Calculated properties

r2SCAN meta-GGA run on Ba4BiTe2I in I4/mmm finished: second-order elastic constant C13 = 8.06 GPa, second-order elastic constant C33 = 57.86 GPa, second-order elastic constant C44 = 10.11 GPa, Poisson's ratio νH in the Hill approximation = 0.255, isotropic aggregate VP = 3.018 km s⁻¹, polycrystalline transverse sound velocity = 1.732 km s⁻¹
r2SCAN meta-GGA run on Mg2TiGeO6 in C2/m (remark: doubtful) finished: CBM effective mass = 1.29 m_0
RPA@r2SCAN run on YSc2Se in R3m finished: E_form = -0.8 eV per atom
HSE06+D3 run on SeO3 in Cmcm, at a pressure of 1 GPa (remark: doubtful) finished: hole effective mass (harmonic mean over directions) = 3.135 m_0